## reaction of TiF4 with Si2Cl6 to form Ti(SiCl3)F3 and SiCl3F in the gas phase
ωB97M-V//ωB97X-D3(BJ) results
remark: not checked against measurements
ΔH of reaction at 298 K: 44.5 kJ/mol
molar Gibbs energy change on reaction at 100 °C and a pressure of 1 bar: 35.1 kJ/mol
molar Gibbs energy change on reaction at 200 °C and a pressure of 1 bar: 32.7 kJ/mol
molar Gibbs energy change on reaction at 300 °C and a pressure of 1 bar: 30.4 kJ/mol
molar Gibbs energy change on reaction at 400 °C and a pressure of 1 bar: 28.2 kJ/mol

## gas-phase reaction Mo(OiPr)6 + NH3 → Mo(NH2)(OiPr)5 + iPrOH
r2SCAN-D4//PBE0-D3(BJ) results
remark: not checked against measurements
enthalpy change of the reaction at 298 K: 58.4 kJ/mol

## gas-phase reaction InH3 → InH + H2
ωB97M-V//PBE0-D3(BJ) results
remark: not checked against measurements
enthalpy change of the reaction at 298 K: 19.0 kJ/mol
Gibbs free energy of reaction at 298 K and 1 bar: -14 kJ/mol
Gibbs free energy of reaction at 500 K and 1 bar: -36 kJ/mol
Gibbs free energy of reaction at 700 K and 1 bar: -59 kJ/mol

## the gas-phase reaction Rh(CH2CHCH2)3 → RhH(CH2CHCH2)2 + CH2CCH2
optB88-vdW//PBE0-D3(BJ) results
remark: not checked against measurements
molar reaction enthalpy at 298 K: 174.2 kJ/mol

## gas-phase reaction CH3C(CH3)NCCH → CH3CNCCH + CH3
ωB97M(2)//PBE0-D3(BJ) results
remark: not checked against measurements
molar reaction enthalpy at 298 K: 397.2 kJ/mol

## the gas-phase reaction SiH2Cl2 → SiHCl + HCl
RPBE//PBE0-D3(BJ) results
remark: not checked against measurements
molar reaction enthalpy at 298 K: 249.6 kJ/mol

## the gas-phase reaction TiCp2Et2 → TiCp2HEt + C2H4
r2SCAN-D4//PBE0-D3(BJ) results
remark: not checked against measurements
enthalpy change of the reaction at 298 K: 100.3 kJ/mol

## the gas-phase reaction Sc(MeCp)3 + NH3 → Sc(MeCp)2(NH2) + MeCpH
r2SCAN-D4//PBE0-D3(BJ) results
remark: not checked against measurements
enthalpy change of the reaction at 298 K: 13.2 kJ/mol

## gas-phase reaction SrCp2 + NH3 → SrCp(NH2) + CpH
r2SCAN-D4//PBE0-D3(BJ) results
remark: not checked against measurements
enthalpy change of the reaction at 298 K: 156.6 kJ/mol

## the gas-phase reaction SnMe3(NEt2) → SnHMe3 + EtN=CHMe
PBE0-D3(BJ) results
remark: not checked against measurements
enthalpy change of the reaction at 298 K: 76.5 kJ/mol
reaction entropy at a temperature of 298 K and a pressure of 1 bar: 177 J/(mol K)

## the gas-phase silylation MoO2Cl2 + SiHCl3 → MoO2(SiCl3)Cl + HCl
PW6B95-D3(BJ)//ωB97X-D3(BJ) results
remark: not checked against measurements; a species has a lower, rearranged form
ΔH of reaction at 298 K: 113.1 kJ/mol

## gas-phase oxidative addition Rh(hfac)(CO)2 + H2 → RhH2(hfac)(CO)2, hfac: hexafluoroacetylacetonate
r2SCAN-D4//ωB97X-D3(BJ) results
remark: the same calculation in ωB97M-V missed its lab check on transition metals' reaction enthalpies
ΔH of reaction at 298 K: 38.1 kJ/mol

## vapor-phase reaction between the acetylacetonato complex Rh(acac) and CH4 yielding RhH(acac)(CH3), acac: acetylacetonate
ωB97M-V//ωB97X-D3(BJ) results
remark: this method missed its lab check on transition metals' reaction enthalpies; a ground state's spin is unsure
ΔH of reaction at 298 K: -21.4 kJ/mol
molar Gibbs energy change on reaction at 100 °C and a pressure of 1 bar: 32.1 kJ/mol
molar Gibbs energy change on reaction at 200 °C and a pressure of 1 bar: 46.4 kJ/mol
molar Gibbs energy change on reaction at 300 °C and a pressure of 1 bar: 60.5 kJ/mol
molar Gibbs energy change on reaction at 400 °C and a pressure of 1 bar: 74.3 kJ/mol

## the gas-phase reaction TiCp(NMe2)3 + HF → TiF(NMe2)3 + CpH
r2SCAN-D4//PBE0-D3(BJ) results
remark: not checked against measurements
enthalpy change of the reaction at 298 K: -68.2 kJ/mol

## gas-phase formation of SiBr3NHNH2 and HBr from SiBr4 and N2H4 by protonolysis
r2SCAN-D4//ωB97X-D3(BJ) results
ΔH of reaction at 298 K: 1.9 kJ/mol

## gas-phase reaction cyclo[CH(CH2CH3)CH2CH2CH2CH2CH2] → cyclo[C(CH2CH3)CH2CH2CH2CH2CH] + H2
r2SCAN-D4//PBE0-D3(BJ) results
remark: not checked against measurements
molar reaction enthalpy at 298 K: 112.6 kJ/mol

## gas-phase reaction Hf(CH3O)(MeCp)2(CH3) + cyclo[OSiH2OSiH2] → Hf(OSiH2OSiH2OCH3)(MeCp)2(CH3), second reactant: a molecular model of a siloxane ring of two Si; surface modeled: silica
PW6B95-D3(BJ)//ωB97X-D3(BJ) results
remark: not checked against measurements
ΔH of reaction at 298 K: -161.9 kJ/mol

## gas-phase reaction SiBr4 + H2O → SiBr3(OH) + HBr
PBE0-D3(BJ) results
enthalpy change of the reaction at 298 K: -14.4 kJ/mol
reaction entropy at a temperature of 298 K and a pressure of 1 bar: 21 J/(mol K)

## gas-phase reaction In(NMe2)3 + H2S → In(NMe2)2(SH) + HNMe2
PBE0-D3(BJ) results
remark: not checked against measurements
enthalpy change of the reaction at 298 K: -94.1 kJ/mol
reaction entropy at a temperature of 298 K and a pressure of 1 bar: 35 J/(mol K)

## gas-phase abstraction Si(CH3)3(N(CH3)2) + OH → Si(CH3)3(N(CH2)(CH3)) + H2O
r2SCAN-D4//ωB97X-D3(BJ) results
ΔH of reaction at 298 K: -117.8 kJ/mol

## gas-phase reaction Al(MeCp)Cl2 → Al(MeCp)Cl + Cl
r2SCAN-D4//PBE0-D3(BJ) results
remark: not checked against measurements
molar reaction enthalpy at 298 K: 465.7 kJ/mol

## gas-phase reaction SiH3OCH(CH2N(CH3)2)(CH3) → CH3N(CH2)CH3 + SiH3OCHCH3
RPBE//PBE0-D3(BJ) results
remark: not checked against measurements
molar reaction enthalpy at 298 K: 247.5 kJ/mol

## gas-phase reaction GeCl3(NHEt) → GeHCl3 + HN=CHMe
ωB97M-V//PBE0-D3(BJ) results
remark: not checked against measurements
enthalpy change of the reaction at 298 K: 110.1 kJ/mol
Gibbs free energy of reaction at 298 K and 1 bar: 63 kJ/mol
Gibbs free energy of reaction at 500 K and 1 bar: 28 kJ/mol
Gibbs free energy of reaction at 700 K and 1 bar: -6 kJ/mol

## ligand-exchange pathway from WCl6 + SiH2I2 to WCl5I + SiH2ClI in the gas phase
r2SCAN-D4//ωB97X-D3(BJ) results
remark: not checked against measurements
ΔH of reaction at 298 K: -1.7 kJ/mol